Calculated properties

[EAM (force field)] Ta₂TiW₈ in C2/m: GH = 123.3 GPa, E_VRH = 318.4 GPa, ν (Hill average) = 0.291, longitudinal sound velocity vl (polycrystalline) = 4.909 km/s, polycrystalline transverse sound velocity = 2.665 km/s, θD from elastic constants = 348.8 K
[DFT-r2SCAN] CdHg4S5 in I-4: GH = 15.11 GPa, E_VRH = 41.76 GPa, C11 = 75.02 GPa, C12 = 48.14 GPa, C13 = 53.60 GPa, C33 = 69.49 GPa
[DFT-PBEsol] KLiTe₂Zn in I4̄m2: GH = 11.19 GPa, E_VRH = 28.99 GPa, C11 = 56.65 GPa, C12 = 6.69 GPa, C13 = 11.79 GPa
[PET-OMat-S (machine-learned potential)] Mg3SnGe5P6 in Cm: GH = 29.13 GPa, E_VRH = 72.39 GPa, ν (Hill average) = 0.243, longitudinal sound velocity vl (polycrystalline) = 4.556 km/s, polycrystalline transverse sound velocity = 2.656 km/s, θD from elastic constants = 323.9 K
[PET-OMat-S (machine-learned potential)] NiRh₂Ti₃ in P4/mmm: GH = 44.17 GPa, E_VRH = 122.2 GPa, C11 = 234.8 GPa, C12 = 132.6 GPa, C13 = 156.2 GPa, C33 = 209.1 GPa
[SevenNet-l3i5 (machine-learned potential)] Al₂CoO₈S in Cmmm: GH = 98.43 GPa, E_VRH = 244.8 GPa, ν (Hill average) = 0.244, longitudinal sound velocity vl (polycrystalline) = 8.268 km/s, polycrystalline transverse sound velocity = 4.813 km/s, θD from elastic constants = 767.4 K
[DFT (LDA)] RbSbSr in P6₃/mmc, cell parameters taken from KSrSb: GH = 24.17 GPa, E_VRH = 59.37 GPa, C11 = 73.62 GPa, C12 = 28.08 GPa, C13 = 18.01 GPa
[PET-OMat-S+D3(BJ) (machine-learned potential)] Ag₂HfO₆Se in Fm3̄m: GH = 81.59 GPa, E_VRH = 213.0 GPa, C11 = 335.7 GPa, C12 = 105.5 GPa, C44 = 64.62 GPa, ν (Hill average) = 0.305